| crystal | symmetry | system | theory | result |
|---|---|---|---|---|
| MgCoSnF$_{6}$ | P312, trigonal | Mössbauer hyperfine parameters of 119Sn | r²SCAN | Sn isomer shift δ (vs. CaSnO$_{3}$ or SnO$_{2}$) 4.62 mm/s; nuclear quadrupole splitting of Sn 0.17 mm/s; V$_{zz}$(Sn) -2.10 ×10²¹ V/m²; η$_{Q}$(Sn) 0.00 |
| CsLaSnSe$_{3}$ | P2$_{1}$/m, monoclinic | Mössbauer hyperfine parameters of 119Sn | r2SCAN+rVV10 | Sn isomer shift δ (vs. CaSnO$_{3}$ or SnO$_{2}$) 2.87 mm/s; nuclear quadrupole splitting of Sn 0.98 mm/s; V$_{zz}$(Sn) -11.8 ×10²¹ V/m²; η$_{Q}$(Sn) 0.12 |
| SmPtSn | P-62m, hexagonal | Mössbauer hyperfine parameters of 119Sn | r²SCAN | Sn isomer shift δ (vs. CaSnO$_{3}$ or SnO$_{2}$) 1.69 mm/s; nuclear quadrupole splitting of Sn -0.65 mm/s; V$_{zz}$(Sn) 7.67 ×10²¹ V/m²; η$_{Q}$(Sn) 0.40 |
| MgPdSn | Pnma, orthorhombic | Mössbauer hyperfine parameters of 119Sn | r²SCAN | Sn isomer shift δ (vs. CaSnO$_{3}$ or SnO$_{2}$) 1.85 mm/s; nuclear quadrupole splitting of Sn -1.11 mm/s; V$_{zz}$(Sn) 13.2 ×10²¹ V/m²; η$_{Q}$(Sn) 0.28 |
| TiSnSe | P4/nmm, tetragonal | Mössbauer hyperfine parameters of 119Sn | r²SCAN | Sn isomer shift δ (vs. CaSnO$_{3}$ or SnO$_{2}$) 1.90 mm/s; nuclear quadrupole splitting of Sn 1.06 mm/s; V$_{zz}$(Sn) -12.8 ×10²¹ V/m²; η$_{Q}$(Sn) 0.00 |
| Ag$_{2}$InSnSe$_{4}$ | Pmn2$_{1}$, orthorhombic | Mössbauer hyperfine parameters of 119Sn | r2SCAN+rVV10 | Sn isomer shift δ (vs. CaSnO$_{3}$ or SnO$_{2}$) 2.60 mm/s; nuclear quadrupole splitting of Sn -0.18 mm/s; V$_{zz}$(Sn) 2.20 ×10²¹ V/m²; η$_{Q}$(Sn) 0.04 |
| BaAu2SnSe3S | P1 | 119Sn Mössbauer spectrum | r2SCAN+rVV10 | Sn isomer shift δ (vs. CaSnO$_{3}$ or SnO$_{2}$) 1.65 mm/s; nuclear quadrupole splitting of Sn -0.14 mm/s; V$_{zz}$(Sn) 1.54 ×10²¹ V/m²; η$_{Q}$(Sn) 0.77 |
| Ag$_{3}$Sn | Fm-3m, cubic | Mössbauer hyperfine parameters of 119Sn | r²SCAN | Sn isomer shift δ (vs. CaSnO$_{3}$ or SnO$_{2}$) 2.17 mm/s; nuclear quadrupole splitting of Sn 0.00 mm/s |